Calculated properties

r²SCAN+rVV10 run on La2BiO2 (I4/mmm) finished: net magnetic moment μ = 0.00 Bohr magnetons per atom
r²SCAN+rVV10 run on beta-NaFeO2-type magnesium silicon nitride, (120) slab finished: surface energy γ = 2.49 J m-2
DFT (r2SCAN) run on rhombohedral Ta6Al7 (R-3m, No. 166) finished: formation energy per atom = -0.31 eV/atom
DFT-LDA run on Zr3O (R32), (0001) surface finished: surface energy γ = 2.09 J m-2
band alignment (HSE06, as a correction to r²SCAN) run on orthorhombic bismuth metasilicate (Cmc2_1, No. 36), (310) slab (remark: about 0.6 eV less on a face of like energy) finished: HSE06 limiting barrier height from InP at the most stable surface = 0.95 eV
G0W0 from r²SCAN, before the exciton run on chalcopyrite lithium aluminum telluride finished: calculated E_g (G0W0, no excitonic correction) = 3.74 eV
DFT (r2SCAN) run on cubic Pt7Au (Fm-3m, No. 225), (111) slab finished: ΔE_H* (r2SCAN) = -0.58 eV, energy of adsorption of OOH (r²SCAN meta-GGA) = 3.792 eV, r²SCAN adsorption energy difference ΔE_H − ΔE_OOH = -4.37 eV
r²SCAN+rVV10 run on CrB-type nickel monoboride, (010) slab, nonmagnetic calculation finished: work function φ = 5.15 eV
DFT (r2SCAN) run on V4W5Mo2 (C2/m) finished: formation energy per atom = -0.07 eV/atom
r²SCAN+rVV10 run on orthorhombic Ti3O3N2 (Cmcm, No. 63) finished: formation energy per atom = -2.65 eV/atom
band alignment (HSE06, as a correction to r²SCAN) run on alpha-strontium metasilicate, (10-1) slab finished: E_CBM − E_CBM(InP) at the HSE06 level = 2.64 eV, HSE06 valence band offset (hole barrier) from InP = 2.42 eV, HSE06 limiting barrier height from InP at the most stable surface = 2.42 eV
hybrid DFT (HSE06) run on monoclinic calcium magnesium tungstate (P2_1/c, No. 14) finished: calculated lowest direct bandgap = 4.96 eV, calculated energy gap including spin-orbit interaction = 4.80 eV
r²SCAN+rVV10 run on Bi7PdSb24S48 (P1) finished: volume per atom = 24.9 Å3/atom
DFT (r2SCAN) run on tetragonal Sc2Mg2Hf (I4/mmm, No. 139) finished: calculated density = 4.55 g/cm3, decomposition energy (negative if stable) = -2 meV/atom, cohesive energy per atom = 3.60 eV/atom, DOS(E_F) = 0.73 per eV per atom
DFT (r2SCAN) run on PrMg2Ni7Al2 (R-3m), (01-18) surface, no spin finished: surface energy γ = 1.60 J m-2
DFT (r2SCAN) run on cubic Y8MnNi8Bi7 (F-43m, No. 216), (110) slab finished: surface energy γ = 1.13 J m-2